Simulation summary

1. LaAlO₃ glass, reaction La-O + NH3 → La-NH2 + H-O of one molecule with one La-O bond, one representative scissile bond (2.33 Å), attacked La centre bound to 7 O, leaving-group O bound to 1 Al and 2 La at 98° and 131° to the scissile bond: r2SCAN+rVV10 (remark: this method missed its lab check on reaction energies; a learned potential made the glass; other bonds change too; the search is unsure in glasses with a metal) Gibbs free energy of reaction at 25 °C with each gas at 1 bar 1.79 eV, Gibbs free energy of reaction at 400 °C with each gas at 1 bar 2.43 eV, Gibbs free energy of reaction at 900 °C with each gas at 1 bar 3.25 eV
2. amorphous Si₄₄O₆₆ (SiOₓ, x = 1.5), reaction Si-Si + NH3 → Si-NH2 + H-Si of one molecule with one Si-Si bond, at a 2.29 Å bond chosen as representative, where the Si under attack is bound to 2 O and 2 Si and the departing Si to 1 O and 3 Si, the latter's back bonds at 101°, 104° and 110° to the bond: r2SCAN+rVV10 (remark: this method missed its lab check on reaction energies; the glass is a bond-switching model) Gibbs free energy of reaction at 25 °C with each gas at 1 bar 1.10 eV, Gibbs free energy of reaction at 400 °C with each gas at 1 bar 1.74 eV, Gibbs free energy of reaction at 900 °C with each gas at 1 bar 2.55 eV